Computed values

formula	symmetry	functional	result
Sc4Ta2Ge3C3	C2/c	r2SCAN	Sc 3d orbital occupancy per atom 1.8; E$_{F}$-referenced center of mass of the occupied Sc 3d partial DOS -2.56 eV; Ta 5d orbital occupancy per atom 3.8; Ge 4s orbital occupancy per atom 1.5; E$_{F}$-referenced center of mass of the occupied Ge 4s partial DOS -8.59 eV; Ge 4p orbital occupancy per atom 2.9
NiTaB$_{2}$	#62	r2SCAN	Ta 5d orbital occupancy per atom 3.9; E$_{F}$-referenced center of mass of the occupied Ta 5d partial DOS -3.95 eV; Ni 3d orbital occupancy per atom 8.7; E$_{F}$-referenced center of mass of the occupied Ni 3d partial DOS -2.80 eV; B 2p orbital occupancy per atom 2.7; E$_{F}$-referenced center of mass of the occupied B 2p partial DOS -5.24 eV
Rb$_{2}$CuCr$_{4}$O$_{14}$·2H$_{2}$O	#2	r2SCAN+U	Rb 4p orbital occupancy per atom 6.0; occupied Rb 4p band centre relative to the VBM -8.00 eV; Cu 3d orbital occupancy per atom 9.1; occupied Cu 3d band centre relative to the VBM -2.87 eV; Cr 3d orbital occupancy per atom 3.9; occupied Cr 3d band centre relative to the VBM -3.55 eV
Ir$_{4}$MgLa$_{2}$Si$_{3}$	#115	r2SCAN	La 5d orbital occupancy per atom 2.2; E$_{F}$-referenced center of mass of the occupied La 5d partial DOS -3.07 eV; La 4f orbital occupancy per atom 0.2; E$_{F}$-referenced center of mass of the occupied La 4f partial DOS -2.24 eV; Ir 5d orbital occupancy per atom 8.2; E$_{F}$-referenced center of mass of the occupied Ir 5d partial DOS -3.13 eV
TcTl$_{2}$F$_{6}$	#164	r2SCAN	F 2p orbital occupancy per atom 5.5; occupied F 2p band centre relative to the VBM -4.04 eV
MnBi$_{2}$Cl$_{8}$	#12	r2SCAN+U+rVV10	Bi 6s orbital occupancy per atom 2.0; occupied Bi 6s band centre relative to the VBM -9.56 eV; Bi 6p orbital occupancy per atom 1.8; Mn 3d orbital occupancy per atom 5.2; occupied Mn 3d band centre relative to the VBM -2.71 eV; Cl 3p orbital occupancy per atom 5.5
In$_{3}$Mg$_{8}$	#12	r2SCAN	In 5s orbital occupancy per atom 1.7; E$_{F}$-referenced center of mass of the occupied In 5s partial DOS -5.61 eV; In 5p orbital occupancy per atom 3.5; E$_{F}$-referenced center of mass of the occupied In 5p partial DOS -2.66 eV
FeCr$_{4}$V$_{5}$	#123	r2SCAN	V 3d orbital occupancy per atom 3.9; E$_{F}$-referenced center of mass of the occupied V 3d partial DOS -1.70 eV; Cr 3d orbital occupancy per atom 5.2; E$_{F}$-referenced center of mass of the occupied Cr 3d partial DOS -1.64 eV; Fe 3d orbital occupancy per atom 6.8; E$_{F}$-referenced center of mass of the occupied Fe 3d partial DOS -2.75 eV